Q: What does rev-vdW-DF2 give for the Langmuir–Hinshelwood reaction of TaNF₃* with H* yielding TaNF₂* and HF* on N-terminated epsilon-TaN(101̄1) (remark: this method missed its lab check; freeing the products takes more than this barrier; probably too high; only an estimate, as no saddle converged; a reactant or product has no intact minimum)?
A: The activation barrier from the separately adsorbed reactants is 2.50 eV.

Task: estimate the rev-vdW-DF2 result for the CH₃CHC(O)CHCHCHC* + O* → CH₃CHC(O)CCHCHC* + OH* step on the (111) surface of Ir (remark: this method missed its lab check).
Answer: activation barrier from the separately adsorbed reactants 1.22 eV

Task: estimate the optB88-vdW//rev-vdW-DF2 result for the surface reaction SiCH₃* + H* → CH₄* + Si* on the Si-terminated CoSi₂(111) surface (remark: the same calculation in rev-vdW-DF2 missed its lab check).
Answer: activation barrier from the separately adsorbed reactants 2.41 eV

Task: estimate the optB88-vdW//rev-vdW-DF2 result for formation of adsorbed CH₃CHCH₂ from Co(CH₂CHCH₂)* and H*, leaving Co*, on Al/Co-terminated CoAl(110) (remark: the same calculation in rev-vdW-DF2 missed its lab check; the program warned about an electronic state).
Answer: activation barrier from the separately adsorbed reactants 1.49 eV

Q: What does optB88-vdW//rev-vdW-DF2 give for the reaction Ru(EtCp)(dmpd)* + O* → Ru(CH3C(CH)CHC(CH2)CH3)(EtCp)* + OH* on Ru(0001) precovered with 7.5 O per nm² (1.59 nm² cell, dmpd: 2,4-dimethylpentadienyl) (remark: the same calculation in rev-vdW-DF2 missed its lab check on clean surfaces' barriers)?
A: The activation barrier from the separately adsorbed reactants is 0.93 eV.

Task: estimate the r2SCAN+rVV10//rev-vdW-DF2 result for the NH₃* + O* → NH₂* + OH* step on the (110) surface of NiAl with mixed Al/Ni termination (remark: the same calculation in rev-vdW-DF2 missed its lab check).
Answer: activation barrier from the separately adsorbed reactants 0.84 eV

Task: estimate the optB88-vdW//rev-vdW-DF2 result for the reaction NH3* + F* → NH2* + HF* on Si-terminated TaSi2(10-12) (remark: the same calculation in rev-vdW-DF2 missed its lab check; the saddle is mainly another motion than the bond's breaking).
Answer: activation barrier from the separately adsorbed reactants 1.26 eV

Q: What does RPBE//rev-vdW-DF2 give for the surface step MoH* + H* → Mo* + H₂* on the Mo(110) surface (remark: only an estimate, as no saddle converged)?
A: The activation barrier from the separately adsorbed reactants is 0.98 eV.

Task: estimate the r2SCAN+rVV10//rev-vdW-DF2 result for *TiCl₄ + *AlCl₂ → *AlCl₃ + *TiCl₃ on Al-terminated Al₃Ti(110) (remark: the same calculation in rev-vdW-DF2 missed its lab check; may include the slab's own magnetism).
Answer: activation barrier from the separately adsorbed reactants 0.33 eV

Q: What does RPBE//rev-vdW-DF2 give for the Rh(CH₂CHCH₂)₃* + O* → Rh(CH₂CHCH₂)₂(CH₂CHCH)* + OH* step on the (111) surface of Rh (remark: a lower path, on which other bonds change too, may exist)?
A: The activation barrier from the separately adsorbed reactants is 0.97 eV.

Task: estimate the r2SCAN+rVV10//rev-vdW-DF2 result for the step NbCl₅* + H* → NbCl₄* + HCl* on NbSi₂(101̄2) with Si termination (remark: the same calculation in rev-vdW-DF2 missed its lab check; a lower path, on which other bonds change too, may exist).
Answer: activation barrier from the separately adsorbed reactants 2.29 eV

Task: estimate the rev-vdW-DF2 result for the reaction Ti(N(CH3)2)2(C2H5)Cl* + H* → Ti(N(CH3)2)2Cl* + C2H6* on Al-terminated γ-TiAl(110) (remark: this method missed its lab check).
Answer: activation barrier from the separately adsorbed reactants 1.14 eV

Task: estimate the rev-vdW-DF2 result for the reaction TiCl2* + H* → TiCl* + HCl* on Si/Ti-terminated C54-TiSi2(131) (axes a < b < c) (remark: this method missed its lab check; freeing the products takes more than this barrier; the saddle is mainly another motion than the bond's breaking; a reactant or product has no intact minimum).
Answer: activation barrier from the separately adsorbed reactants 2.94 eV

Task: estimate the optB88-vdW//rev-vdW-DF2 result for the CH₃NC(CH₃)NCH* + O* → CH₃NC(CH₃)NC* + OH* step on the (111) surface of Cu (remark: the same calculation in rev-vdW-DF2 missed its lab check).
Answer: activation barrier from the separately adsorbed reactants 0.80 eV

Q: What does r2SCAN+rVV10//rev-vdW-DF2 give for the reaction SiH4* + Cl* → SiH3* + HCl* on Ni/Si-terminated NiSi(010) (axes b < a < c) (remark: the same calculation in rev-vdW-DF2 missed its lab check)?
A: The activation barrier from the separately adsorbed reactants is 1.37 eV.

Task: estimate the r2SCAN+rVV10//rev-vdW-DF2 result for the reaction Ni(iPr-amd)* + H* → Ni* + HiPr-amd* on Si-terminated NiSi2(111) (HiPr-amd: N,N'-diisopropylacetamidine, iPr-amd: N,N'-diisopropylacetamidinate) (remark: the same calculation in rev-vdW-DF2 missed its lab check; a much lower path may exist).
Answer: activation barrier from the separately adsorbed reactants 1.76 eV

Task: estimate the optB88-vdW//rev-vdW-DF2 result for the reaction CoCp(CO)2* + H* → Co(CO)2* + CpH* on Co(0001) (remark: the same calculation in rev-vdW-DF2 missed its lab check; only an estimate, as no saddle converged).
Answer: activation barrier from the separately adsorbed reactants 2.25 eV

Q: What does r2SCAN+rVV10//rev-vdW-DF2 give for the step TaHCl₄* + H* → TaCl₄* + H₂* on Al₃Ta(110) with Al termination (remark: the same calculation in rev-vdW-DF2 missed its lab check; a lower minimum lies just before the saddle)?
A: The activation barrier from the separately adsorbed reactants is 1.03 eV.

Q: What does rev-vdW-DF2 give for the reaction CHCHCHC* + O* → CCHCHC* + OH* on Ni(111) (remark: this method missed its lab check)?
A: The activation barrier from the separately adsorbed reactants is 1.44 eV.

Q: What does optB88-vdW//rev-vdW-DF2 give for the reaction WCl5* + Si* → WCl4* + SiCl* on Si-terminated tetragonal WSi2(112) (remark: the same calculation in rev-vdW-DF2 missed its lab check; a lower path, on which other bonds change too, may exist; a reactant or product has no intact minimum)?
A: The activation barrier from the separately adsorbed reactants is 0.99 eV.